First-principles data

At the r²SCAN level, Mg2Co3Ni (space group R-3m) shows a permittivity at 633 nm (ε1) of -11 and a permittivity at 633 nm (ε2) of 16.
At the r²SCAN level, Sr3MgGa (space group Cmcm) shows a permittivity at 633 nm (ε1) of -7.2 and a permittivity at 633 nm (ε2) of 8.2.
According to r²SCAN, Ca2Pd5SnGe2 (space group P4/mbm) has a permittivity at 633 nm (ε1) of -8.2 and a permittivity at 633 nm (ε2) of 13.
At the r²SCAN level, Mg2Zr (space group C2/m) shows a permittivity at 633 nm (ε1) of -3.8 and a permittivity at 633 nm (ε2) of 25.
According to r²SCAN, Ca4Al2Sn5 (space group P2/m) has a permittivity at 633 nm (ε1) of -0.48 and a permittivity at 633 nm (ε2) of 23.
At the r²SCAN level, Hf3Ni4Ge4 (space group Immm) shows a permittivity at 633 nm (ε1) of 7.1 and a permittivity at 633 nm (ε2) of 20.
According to r²SCAN, CoPtCuGa (space group F-43m) has a permittivity at 633 nm (ε1) of -9.3 and a permittivity at 633 nm (ε2) of 13.
At the r²SCAN level, Pd2TiSb (space group P4/mmm) shows a permittivity at 633 nm (ε1) of 7.9 and a permittivity at 633 nm (ε2) of 15.
According to r²SCAN, Ca2YMg9 (space group R-3m) has a permittivity at 633 nm (ε1) of -9.3 and a permittivity at 633 nm (ε2) of 14.
According to r²SCAN, Ca8Au2Al (space group C2/m) has a permittivity at 633 nm (ε1) of -8.5 and a permittivity at 633 nm (ε2) of 10.
According to r²SCAN, HfZrPd2 (space group Amm2) has a permittivity at 633 nm (ε1) of -3.1 and a permittivity at 633 nm (ε2) of 18.
At the r²SCAN level, Ta2Nb3Mo2 (space group R-3m) shows a permittivity at 633 nm (ε1) of -3.2 and a permittivity at 633 nm (ε2) of 24.